Simulation summary

[LDA] TlInF3 (C2/m) (remark: doubtful: it includes the strain energy of another functional's geometry): E_f = -2.26 eV per atom
[r2SCAN] Yb4Rh7As6 (Im-3m) (remark: 4f moments left out): average DOS within approximately ±0.4 eV of the Fermi level = 0.385 states/eV per atom, largest local magnetic moment (spin contribution) = 0.000 μB
[r2SCAN] AgHg2BS4 (Pmn21, #31), substitutional thallium impurity at the mercury site, sublattice concentration 1/8: total magnetization of the cell = 0.926 μB, largest local magnetic moment (spin contribution) = 0.169 μB
[r2SCAN+rVV10] LaCoC2(110) surface (Amm2, #38), 11.8 Å thick film: calculated minimum direct band gap = 0.211 eV
[r2SCAN] ZrAuGaSn (Pmmm), Al substituting for Ga, 1 in 8: average DOS within approximately ±0.4 eV of the Fermi level = 0.401 states/eV per atom
[LDA] CaAg2In5 (Immm, #71), substitutional copper impurity at the silver site, sublattice concentration 1/6 (remark: doubtful: it includes the strain energy of another functional's geometry): substitutional energy = 0.26 eV
[r2SCAN+SOC] Hf3GaC2 (P63/mmc, #194), neutral nitrogen at an interstitial site, 36-atom supercell, referenced to the pure elements (remark: doubtful: it includes the strain energy of another functional's geometry): defect formation enthalpy ΔHf = -0.58 eV
[r2SCAN] ordered PtI0.5BrCl1.5 (Cc, #9) (remark: doubtful): orientationally averaged effective hole mass (harmonic average) = 6.653 m₀
[r2SCAN] CaMgSb(100) surface (I4/mmm, #139), 8.8 Å thick film: ⟨dNN⟩ = 3.032 Å, slab thickness d between the centres of the outermost atoms = 6.891 Å, minimum nearest-neighbour distance = 2.924 Å
[PBEsol] In2AuCoSb2, slab model of the (11-20) surface, ~9 Å thick, indexed on the ordered crystal's axes, outermost In replaced by Ag: average DOS within approximately ±0.2 eV of the Fermi level = 0.717 states/eV per atom, spin polarisation in the vicinity of the Fermi level = -17.57 %, largest local magnetic moment (spin contribution) = 0.810 μB
[r2SCAN] Cs2KCdF6 (C2/m): average DOS within approximately ±0.4 eV of the Fermi level = 0.542 states/eV per atom
[HISS+SOC] Sr2CdPAs (Cmc21, #36): conduction-band effective mass = 0.17 m₀
[PBEsol] VCo3 (Pm-3m), (111) surface, 10.0 Å film (remark: doubtful): ⟨dNN⟩ = 2.405 Å, slab thickness d between the centres of the outermost atoms = 7.991 Å, minimum nearest-neighbour distance = 2.376 Å
[HISS] YGe3(110) surface (Cmcm, #63), 3.9 Å thick film: calculated band gap = 0.00 eV
[HSEsol] Cu3Ag3Al2 (Pmm2, #25): average DOS within approximately ±0.4 eV of the Fermi level = 0.245 states/eV per atom
[sX-LDA] magnesium nitride(11-20) surface (R-3c, #167), 10.8 Å thick film: ionization potential (IP) = 3.37 eV
[rVV10] ZrSnS2Se2 (Pmn21), sheet, 3 layers: cleavage energy Ecl = 0.38 J m-2
[r2SCAN+rVV10] Ta2Co3Sn(10-10) surface (P63/mmc, #194), 4.3 Å thick film: specific surface energy = 3.26 J m-2
[r2SCAN] Al3PSb2 (P3m1, #156), neutral vacant antimony site (site 2 of 4), 36-atom supercell, referenced to the pure elements: defect formation enthalpy ΔHf = 3.67 eV
[HSE06] ordered Cd0.5Hg0.5Te (P3121, #152), substitutional lithium impurity at the mercury site, sublattice concentration 1/9 (remark: doubtful: it includes the strain energy of another functional's geometry): substitutional energy = -0.34 eV
[SG4] Nb4CuSi (P4/mcc, #124), substitutional palladium impurity at the copper site, sublattice concentration 1/8: average DOS within approximately ±0.4 eV of the Fermi level = 0.875 states/eV per atom
[DD-r2SCANH] Sn2GeS3Se3 (P3m1, #156): calculated max. energy gap near EF = 1.056 eV, calculated energy gap between occupied and unoccupied states = 1.056 eV
[PBEsol] MgTaPt2(110) surface (P4/mmm, #123), 6.1 Å thick film: calculated band gap = 0.00 eV
[PET-OMAD-S (machine-learned potential)] Zr6GeSb2 (P-62m): E_f = -0.77 eV per atom